DFT results

(100)-oriented tetragonal Sn2NiAuBa surface (P4/nmm), 7.0 Å film by LDA → E_vac − E_F 3.7 eV
Al2NiPd6, (001)-cut slab, about 12 Å thick ({110} on the underlying tetragonal axes) by HSE06 → E_vac − E_F 4.8 eV
(010)-oriented orthorhombic PtBa2Si surface (Amm2), 5.0 Å film by r2SCAN → E_vac − E_F 1.9 eV
(100)-oriented triclinic ordered TiTa0.5Nb1.5 surface (P-1), 10.4 Å film by r2SCAN → E_vac − E_F 3.9 eV
AlCuCa, (100)-cut slab, about 14 Å thick (on the ordered crystal's own axes), with Pt for the outermost Cu by HSE06 → E_vac − E_F 4.0 eV
(10-10)-oriented rhombohedral Ga3Ni4Mg surface (R-3m), 5.9 Å film by r2SCAN+rVV10 → E_vac − E_F 4.2 eV
(110)-oriented Hg2CuTi-type CoMn2Ge surface, 8.0 Å film by r2SCAN (remark: doubtful) → E_vac − E_F 4.6 eV
(110)-oriented orthorhombic Pt2Mo surface (Immm), 13.5 Å film by r2SCAN+SOC → E_vac − E_F 5.2 eV